DFT results

* free-standing (001) slab of monoclinic (P21/c) Hf$_{0.5}$Zr$_{0.5}$O$_2$ with 6 cation layers, Hf and Zr on alternating planes, 2×1 lateral cell, bare faces, 1 Mg_Hf + 1 V_O in each 53 Å² cell, dopants in the outermost cation plane of the face that had the lower vacuum level prior to doping: PBEsol on r2SCAN+rVV10 geometries (remark: not checked against measurements) energy of solution of Mg from B1 MgO, releasing monoclinic HfO$_2$ -0.166 eV per Mg, doping-induced change in the vacuum-level step (face with the higher undoped vacuum level minus face with the lower) 0.58 eV
* sphalerite-type AlN with Be and Si occupying 8.33% and 8.33% of the cation sublattice, respectively, unstressed, disorder represented by a single Al$_{40}$Be$_4$Si$_4$N$_{48}$ quasirandom cell: r2SCAN+rVV10 effective coordination number of aluminum 4.0, mean bond length around Al 1.883 Å, effective coordination number of silicon 3.9, mean bond length around Si 1.768 Å, effective coordination number of beryllium 3.9, mean bond length around Be 1.813 Å
* α-Al$_2$O$_3$, $\mathrm{Y_{Al}}$-$\mathrm{C_{O}}$ associate, spin-1/2 center with charge -1 and roughly C1 symmetry: r2SCAN on HSE06 geometries total net spin on aluminum atoms 0.02 electrons, total net spin on carbon atoms 0.76 electrons, total net spin on oxygen atoms 0.15 electrons, total net spin on yttrium atoms 0.07 electrons
* 0.25 ML O(hcp)/Ru(0001)-(2×2), Si atom (in a molecule with no bond to the surface; bonded to O and 3 C) of intact adsorbed SiMe3(OMe), adsorbate coverage of 0.99 per nm²: r2SCAN on r2SCAN+rVV10 geometries ground-state Bader charge of Si 2.88 e
* clean Si(001)-2×1, band of the rock of GeH2 bonded to Ge (mixed with the rock of GeH2 bonded to two Ge; one mode per cell) at the reacting site after the step Ge2H6(g) → Ge2H5* + H* (at neighbouring atoms of two dimers in one row (bare Si and bare Ge)), 2.4 nm² cell: r2SCAN+rVV10 (remark: the product may have lower forms) harmonic wavenumber 418 cm⁻¹, harmonic vibrational frequency upon H-to-D isotopic substitution 309 cm⁻¹
* ClF$_3$ on a (2×1)-O overlayer at threefold hollows on W(110), θ_O = 1/2 ML, coverage 0.88 per nm², reacted: split into Cl (on W) and 3 × F (on W), 3 Cl-F bonds opened: vdW-DF2 shortest Cl-W bond length between adsorbate and surface 2.55 Å
* F-43m phase of BP with Sn-for-B substitution at 3.12% of the B positions (doping level 1.3×10²¹ cm⁻³), periodically doped with neutral impurities, r2SCAN cell parameters from before doping, excluding SOC: LAK on r2SCAN geometries (remark: not checked against measurements) Fermi level relative to the conduction band minimum of the undoped host at the same electron concentration with a jellium background 0.297 eV
* amorphous Si$_2$N$_2$O surface bearing 1.7 NH$_2$ groups, 3.4 OH groups and 3.4 NH groups per square nanometer, etch step (*O)2Si(OH)2 + H2O(g) → (*O)Si(OH)3 + *OH (H2O breaking the Si-O back bond, with a neighbouring group of the surface as the proton's relay; once the site has reacted with 1 H2O), Si center with Si-O distances of 1.60, 1.63, 1.63 and 1.63 Å before reaction, 1.63 Å bond cleaved, 1.18 nm² simulation cell: transition-state theory on RPBE//r2SCAN+rVV10 (remark: r2SCAN+rVV10 missed its lab check on barriers; its edge-sharing tetrahedra may be unusually reactive; one patch of a glass that a learned potential made; one site of one small amorphous model; the surface is metastable, as it has a lower form; this method's largest rise lies between other states) log10(r/s⁻¹) for barrier crossing per vacant site from the gas at 1 Torr and 250 °C -2.8, log10(r/s⁻¹) for barrier crossing per vacant site from the gas at 1 Torr and 600 °C -0.8, common logarithm of the rate coefficient in s⁻¹ for crossing the barrier from the adsorbed state at 25 °C -1.3, common logarithm of the rate coefficient in s⁻¹ for crossing the barrier from the adsorbed state at 250 °C 4.7, common logarithm of the rate coefficient in s⁻¹ for crossing the barrier from the adsorbed state at 600 °C 8.0
* outward H diffusion step at the CoSi$_2$(110) surface terminated by Co and Si, 8 H* per cell, areal density 9.9 nm⁻², weakest-binding H emerging from its minimum-energy site ≤ 2.15 Å deep to its minimum-energy surface site, other H* staying adsorbed: r2SCAN+rVV10 on rescaled rev-vdW-DF2 geometries (remark: not checked against measurements; the saddle leads to a state with another adatom moved) E$_a$ (overall, without ZPE) 0.06 eV
* amorphous oxide with a metal composition of In:Ga:Zn = 2:1:3, O atom (bonded to 4 In; 3.93 Å from the defect) at interstitial H (charge -1; as a hydroxyl; nearest metals Zn at 2.3 Å, In at 2.5 Å, Zn at 2.6 Å, In at 2.8 Å and In at 2.8 Å): DFT-r2SCAN (remark: such values missed their lab check; a learned potential made the glass; it may ionize in a larger cell; metals trap two of the electrons, and in HSE06 such forms are almost never as stable as charge +1; the sign means little, as η is near 1) NQCC C_Q for ¹⁷O 1.78 MHz, EFG asymmetry parameter η 1
* the gas-phase insertion VCl4 + SiF2 → V(SiClF2)Cl3: transition-state theory with Eckart tunneling on ωB97M-V//ωB97X-D3(BJ) (remark: this method missed its lab check on rates; overstated, as the saddle lies below the reactants; may be far slower at low pressure) log₁₀ reaction probability per collision (100 °C, high-pressure limit) -4.0, log₁₀ reaction probability per collision (200 °C, high-pressure limit) -4.1, log₁₀ reaction probability per collision (300 °C, high-pressure limit) -4.2, log₁₀ reaction probability per collision (400 °C, high-pressure limit) -4.2
* Ti$_2$AlC in No. 194, V_Al–Cl complex, Cl neighboring 6 Ti and 6 Al, vacancy creation included, reference states: Cl$_2$(g) for added Cl, elemental aluminum for removed Al: RPBE on rescaled r2SCAN geometries (remark: not checked against measurements) E$_{sol}$ (no ZPE) 0.49 eV, ZPE-corrected solution energy (ZPE from r2SCAN) 0.51 eV
* RhCl(PF3)2 + HN(CH3)2 → Rh(N(CH3)2)(PF3)2 + HCl (protonolysis, gas phase): ωB97X-D3(BJ) d(Rh–N) of the new bond in the first product 1.91 Å, BO_Mayer(Rh–N) of the new bond in product 1 0.93, Hirshfeld charge of Rh in the first product 0.11 e, length of the new hydrogen–chlorine bond in the second reaction product 1.28 Å, MBO of the newly formed H–Cl bond in product 2 0.99
* amorphous SiO$_2$ with 4.1 OH/nm², band of the antisymmetric Si-O stretch of OH bonded to Si (mixed with the bend of OH bonded to Si; one mode per cell) at the reacting site before the step O-H* + HfCl4 → O-HfCl3* + HCl, 1.5 nm² supercell: DFT-PBEsol (remark: not checked against measurements; one small patch, and a learned potential made the glass) absolute IR intensity A per cell (E-field perpendicular to the surface) 1.9 km/mol
* initially clean monoclinic WO$_3$(001) with 2.8 HCl per nm² adsorbed, reaction HCl(g) → HCl(surface, split or whole), surface unit cell of 1.08 nm²: RPBE//r2SCAN+rVV10 (remark: not checked against measurements) mean energy of reaction for building up this coverage from zero 0.05 eV, incremental reaction energy, averaged from 1.8 per nm² up to this coverage 0.07 eV
* amorphous Si3N4 with 4.3 NH2 and 4.3 NH per nm², etch step (*N)2(*NH)Si(OH) + H2O(g) → (*N)(*NH)Si(OH)2 + *NH (H2O breaking the Si-N back bond (to *N), with a neighbouring group of the surface as the proton's relay), at the Si that starts bonded to O at 1.64, N at 1.71, N at 1.79 and N at 1.86 Å, whose 1.86 Å bond breaks, 1.16 nm² cell: r2SCAN+rVV10 (remark: its edge-sharing tetrahedra may be unusually reactive; one patch of a glass that a learned potential made; one site of one small amorphous model; the surface is metastable, as it has a lower form) length of the newly formed Si–O bond in the product 1.66 Å, shorter of the two new N-H bond lengths in the product 1.02 Å, length of the longer of the two newly formed N-H bonds in the product 1.02 Å
* amorphous Ga-Zn oxide (Ga:Zn = 1:2), O atom (bonded to 4 Zn at 1.95 to 2.01 Å), defect-free, quenched sample 7: HSE06 on r2SCAN geometries (remark: such values missed their lab check; a learned potential made the glass) NQCC C_Q for ¹⁷O 1.74 MHz
* amorphous SrTiO$_3$ network, reaction Sr-O + NH3 → Sr-NH2 + H-O of one molecule with one Sr-O bond, 3 typical bonds, averaged: r2SCAN on r2SCAN+rVV10 geometries (remark: barely checked against measurements; a learned potential made the glass; probably about 0.2 eV too low, to judge by coupled cluster on molecules; the search is unsure in glasses with a metal; at some sites the attacked bond doesn't fully break) transition-state energy relative to the gas-phase molecule and pristine glass 1.95 eV
* (0001)-oriented wurtzite Al$_{0.67}$Sc$_{0.33}$N between short-circuited titanium-terminated TiN(111) electrodes, 8 cation planes thick, ordered alloy with zigzag chains of the rarer cation, rock-salt TiN strained to fit the film, abrupt single-domain model, with Mo in place of the metal of the electrode's first plane at its top interface, polarized toward the top interface, at the interface that the polarization points away from: r2SCAN+rVV10 (remark: not checked against measurements; the electrode is strained by up to 5.6%) d$_{int}$ (last cation plane of the film to first plane of the electrode) 2.46 Å, buckling of the first electrode layer 0.07 Å, Bader charge per unit area of the electrode half nearer the interface 5.75 e/nm², mean Bader charge on the outermost nitrogen atoms of the film -2.18 e, largest outward offset of the film's N from its terminal cation layer 0.87 Å
* 180° wall between polar domains on the (21$\bar{3}$0) plane of wurtzite CuBr, IDB* model, kink interval 2½ cells, step mechanism: kink motion: DFT-r2SCAN (remark: not checked against measurements; the functionals may have ended in unlike forms of the wall) domain-wall energy 11.6 mJ/m²
* o-Hf$_{0.5}$Zr$_{0.5}$O$_2$(100)/a-SiO$_2$ heterostructure, Zr atom (bonded to 6 O at 2.06 to 2.21 Å and 1 F at 2.07 Å; bonded to the added F; 1.6 Å into the orthorhombic Hf0.5Zr0.5O2 from the interface) at an O vacancy with added F (charge +1; 0.7 Å into the orthorhombic Hf0.5Zr0.5O2 from the interface) in a stack: HSE06 ΔSCF (remark: atoms' shifts narrowly missed their lab check; one small model of the interface; the alloy is an ordered stand-in) Zr 3d BE shift with respect to the mean line of pristine o-Hf$_{0.5}$Zr$_{0.5}$O$_2$ 0.48 eV
* c-In$_2$O$_3$, $\mathrm{F_{i}}$-$\mathrm{Zr_{In}}$ associate, charge +1, spin 1/2, on the In site with 6 O at a mean 2.19 Å, about C1 symmetry, nucleus: In with 6 O at 2.11 to 2.22 Å, 4.67 Å from the atom with the most spin: DD-PBE0 on HSE06 geometries (remark: a lower, rearranged state exists; the isotropic part lacks core polarization) A$_{iso}$(¹¹⁵In) -18.2 MHz, b(¹¹⁵In) (A∥ = a + 2b) 1.07 MHz
* FE PbZr$_{0.5}$Ti$_{0.5}$O$_3$ (tetragonal, P4mm, (001) orientation) contacted on both sides by TiN(001) electrodes shorted together, 16 cation planes thick, ending in (Zr,Ti)O2 below and PbO above, ordered alloy, rock-salt TiN strained to fit the film, abrupt single-domain model: r2SCAN+rVV10 (remark: not checked against measurements; the electrode is strained by up to 5.5%; carriers spilled into the film in r2SCAN+rVV10, so barriers and fields reflect a pinned band edge, not the interface) first-order estimate of the voltage applied to the top electrode for equal stability of both polarities -0.39 V
* amorphous HfO2 on amorphous InGa3Zn2O8, added F atom (bonded to 1 Ga at 1.92 Å and 1 In at 2.09 Å with an angle of 131°; 2.5 Å into the amorphous InGa3Zn2O8 from the interface) at an O vacancy with added 2 F (charge 0; 2.4 Å into the amorphous InGa3Zn2O8 from the interface) in a stack: PBEsol ΔSCF on HSE06 geometries (remark: atoms' shifts narrowly missed their lab check; one small model of the interface) F 1s photoelectron binding energy E$_b$ (from the a-InGa$_3$Zn$_2$O$_8$ valence-band top, scale anchored to one experimental line) 683.51 eV
* SiI2OC(CH3)(CHC(CH3)(O)) adsorbed on Ni/Si-terminated NiSi(010) (axes b < a < c): optB88-vdW//rev-vdW-DF2 (remark: the same calculation in rev-vdW-DF2 missed its lab check) ΔE$_{form}$ against gas-phase CH$_4$, H$_2$O, SiH$_4$, HI and H$_2$ -0.05 eV
* HfZrO$_4$ in No. 7, $\mathrm{Rh_{Hf}}$, polar orthorhombic phase, Hf and Zr in alternate (001) planes, charge 0, spin 1/2, about C1 symmetry, nucleus: Zr with 7 O at 2.06 to 2.29 Å, 3.62 Å from the atom with the most spin: r2SCAN on HSE06 geometries (remark: not checked against measurements) ⁹¹Zr nuclear quadrupole coupling constant (NQCC) 16.4 MHz
* amorphous Zn$_2$SiO$_4$ network, reaction Zn-O + HCl → Zn-Cl + H-O of one molecule with one Zn-O bond, one typical site: 2 Å bond, attacked Zn with 5 O neighbors, leaving O with 4 Zn neighbors, angles to the bond 87°, 119° and 126°: r2SCAN+rVV10 (remark: this method missed its lab check on reaction energies; a learned potential made the glass; other bonds change too; the search is unsure in glasses with a metal; the molecule falls apart with no barrier; includes a lasting rearrangement of the glass) reaction free energy ΔG (T = 25 °C, p = 1 bar for each gas) 0.95 eV, reaction free energy ΔG (T = 400 °C, p = 1 bar for each gas) 1.57 eV, reaction free energy ΔG (T = 900 °C, p = 1 bar for each gas) 2.37 eV
* Ni on NiSi$_2$(111), Si-terminated and precovered with 10.4 Si adatoms/nm², 1.15 nm² surface supercell: rev-vdW-DF2 (remark: this method missed its lab check on clean surfaces) formation energy, Ni(s) reference -0.11 eV, shift in adsorption energy vs. the clean surface (positive if weaker) 0.17 eV
* reaction Si2H6* → SiH3SiH2* + H* on Si-terminated IrSi(011) (axes b < a < c) precovered with 4.4 PF3 per nm², 1.57 nm² surface supercell: harmonic transition-state theory on rev-vdW-DF2 (remark: this method missed its lab check on clean surfaces' barriers; the saddle has no imaginary mode on a rigid slab; any barrier to entering the layer is left out) log10 of the unblocked reaction probability per gas-surface encounter at 300 °C (no blocking by the layer) -3.2
* a single Nb adatom at an A step (with a square microfacet) of Ag(111): transition-state theory on PBEsol with r2SCAN+rVV10's prefactor (remark: the same calculation in r2SCAN+rVV10 missed its lab check on barriers; the adatom is metastable, as it's lower once it enters or rearranges the surface; only a scale, as the barrier is under 3 kT) adatom jump rate per path on the terrace at 25 °C 2.5e+11 s⁻¹, adatom jump rate per path on the terrace at 100 °C 3.3e+11 s⁻¹, adatom jump rate per path on the terrace at 250 °C 4.5e+11 s⁻¹, adatom jump rate per path on the terrace at 400 °C 5.4e+11 s⁻¹
* amorphous In-Ga oxide (In:Ga = 1:1), O atom (neighbours Ga at 1.89 Å (which has 5 O), Ga at 2.00 Å (5 O), In at 2.18 Å (7 O), In at 2.29 Å (6 O)), defect-free, quenched sample 8, 1 eV broadening, energy scale calibrated to ZnO's measured peak: LAK with a full core hole on r2SCAN geometries (remark: not checked against measurements; a learned potential made the glass) O K-edge XAS peak cross-section (1st of 3 peaks) 1.07 Mb, cross section at the 2nd of 3 maxima in the O K-edge NEXAFS 0.93 Mb, oxygen K-edge X-ray absorption cross section at peak 3 of 3 0.48 Mb
* SiO$_2$ model cluster Si(OH)$_3$-OSi(OSiH$_3$)$_3$ at the first transition state of its silicon–oxygen bond cleavage by H$_3$PO$_4$ in aqueous medium, 3 further explicit waters, etchant at 1 mol/L, associative path; at this point: Si-O forms: ωB97M-V/SMD//B3LYP-D4 Wiberg bond index of the Si–O bond to the leaving group 0.64, partial charge on the central Si from IAO population analysis 1.89 e, IAO charge on the leaving O -1.00 e, Wiberg bond index of the forming Si–O bond 0.29